First-principles data

crystal & symmetry & case & theory & remark & E$_{strain}$ [meV per atom] \\
\hline
LuBa$_2$Cu$_3$O$_6$ & #123 & -2.4% biaxial strain in the (001) plane, other dimensions held & r2SCAN & doubtful & 19.72 \\